formula & space group & case & method & closest erbium–phosphorus distance, charge state 0 [Å] & erbium displacement from the lattice site in the 0 charge state [Å] \\
\hline
cubic GaAl3P4 & P-43m, No. 215 & substitutional Er on the Ga site, an ordered alloy & DFT (r2SCAN) & 2.63 & 0.02 \\